[r2SCAN on HSE06 geometries] monoclinic ZrO2 (P21/c), C on O's site next to Ti on Zr's site, charge +1, spin 1/2, on the O site with 3 Zr at a mean 2.09 Å, about C1 symmetry, nucleus: Zr with 6 O at 2.04 to 2.28 Å and 1 C at 2.69 Å, 2.69 Å from the atom with the most spin (remark: not checked against measurements; this charge is never the stable one): ⁹¹Zr nuclear quadrupole coupling constant (NQCC) = -51.3 MHz
[DD-PBE0 on HSE06 geometries] zircon (ZrSiO4), defect pair of a substitutional F impurity at the O site and a H interstitial, charge -1, spin 1/2, about C1 symmetry, nucleus: Zr with 7 O at 2.19 to 2.35 Å and 1 F at 2.30 Å, with the most spin (remark: not checked against measurements): ⁹¹Zr nuclear quadrupole coupling constant (NQCC) = -46.0 MHz
[PBEsol on HSE06 geometries] HfZrO4 (Pc), defect pair of a substitutional Al impurity at the Hf site and a substitutional Ga impurity at the Hf site, polar orthorhombic phase, Hf and Zr in alternate (001) planes, charge -1, spin 1/2, about C1 symmetry, nucleus: Zr with 7 O at 2.02 to 2.31 Å, 2.22 Å from the atom with the most spin (remark: this charge is never the stable one; the sign means little, as η is near 1): ⁹¹Zr nuclear quadrupole coupling constant (NQCC) = -31.1 MHz
[r2SCAN on HSE06 geometries] hexagonal La2O3 (P-3m1), defect pair of a substitutional N impurity at the O site and a substitutional Zr impurity at the La site, charge +1, spin 1/2, on the O site with 6 La at a mean 2.73 Å, about C1 symmetry, nucleus: Zr with 5 O at 2.05 to 2.22 Å and 1 N at 2.34 Å, part of the defect, 2.34 Å from the atom with the most spin (remark: this charge is never the stable one): ⁹¹Zr nuclear quadrupole coupling constant (NQCC) = -47.9 MHz, N↑ − N↓ in the atom's Voronoi cell = -0.015 electrons
[DD-PBE0 on HSE06 geometries] monoclinic HfO2 (P21/c), defect pair of a substitutional Lu impurity at the Hf site and a substitutional Zr impurity at the Hf site, charge +1, spin 1, about C1 symmetry, nucleus: Zr with 7 O at 2.07 to 2.18 Å, part of the defect, 3.69 Å from the atom with the most spin: ⁹¹Zr nuclear quadrupole coupling constant (NQCC) = -36.4 MHz, N↑ − N↓ in the atom's Voronoi cell = -0.021 electrons